GaAlO3 (space group R-3, No. 148) by PBEsol+D3 => atomic volume 9.1 Å³ per atom
RuWO5 (space group I4mm, No. 107), in the SnWO5 lattice by PW91 => DOS near EF (about ±0.2 eV) 0.372 states/eV per atom, spin polarization near the Fermi level -37.58 %, largest atomic spin magnetic moment 2.114 μ_B
ordered Cd0.5Zn0.5SiO3 (space group R3, No. 146) by GLLB-SC => average electron effective mass 0.37 m_e
Ti5NbN6 (space group P-3m1, No. 164), [1-100] axis strained uniaxially by +0.75% by rev-vdW-DF2 => DOS near EF (about ±0.4 eV) 0.446 states/eV per atom
Ru2AlNi (space group P2/m), at 5 GPa by DFT-PBEsol => DOS near EF (about ±0.2 eV) 1.103 states/eV per atom, mean Fermi velocity ⟨vF⟩ 2.816 10⁵ m/s
Bi3SbTe6, ultrathin sheet, in-plane strain: +2%, biaxial by DFT-PBEsol => calculated electronic band gap 0.64 eV
ZnTiCO (space group R3m, No. 160), +1.5% (10-10) biaxial strain, out-of-plane dimension fixed by DFT-PBE (remark: without LO-TO splitting) => highest-frequency Γ mode without LO–TO splitting 725 cm^-1
TaNb3S8 (space group Cmmm) by DFT-r2SCAN => atomic volume 20.4 Å³ per atom